wurtzite HgTe, under biaxial strain of +2.4% in the (112̄0) plane by DFT (PBE) -> ε⊥ (normal to the (112̄0) plane) -2.067 %
LaLuTa₂O₈ in P2, monoclinic by DFT (PBEsol) -> electron band mass 1.78 mₑ
ordered Mg₀.₄Zn₀.₆O in I4̄m2, tetragonal, at 3 GPa by MACE-MPA-0+D3(BJ) (machine-learned potential) -> V/N 11.8 A^3/atom
trigonal Te in P3121 by DFT (r2SCAN) (remark: doubtful: the gap is so narrow that the bands may be crossed or inverted) -> calculated E_gap 0.12 eV [lab value: band gap 0.34 eV (hexagonal)]
PbCaZr₂O₆ in P4/mmm, tetragonal by MACE-MPA-0 (machine-learned potential) -> formation energy -2.88 eV atom⁻¹
BaPbSn₂O₆ in Amm2, orthorhombic, under biaxial strain of -0.5% in the (001) plane by PBE+D3(BJ) (remark: doubtful) -> direction-averaged hole mass mh (harmonic mean) 1.415 mₑ
Cd₃Y₂Al₃ in P6̄m2, hexagonal by DFT-LDA -> density of states N(E) averaged over approximately EF ± 0.2 eV 0.561 states/eV per atom
SnPd4Te5Se5 in P3m1 by rev-vdW-DF2 -> V/N 23.2 A^3/atom